Formula	Space group	Functional	Result
Cu4ZrO4	P1	r²SCAN	density 6.83 g/cm³; energy above competing phases 66 meV/atom; cohesive energy 5.15 eV/atom; states at Fermi level 0.11 per eV per atom
V3PdSb3	C2/c	r2SCAN+rVV10	density 7.71 g/cm³; cohesive energy 4.24 eV/atom; states at Fermi level 0.529 per eV per atom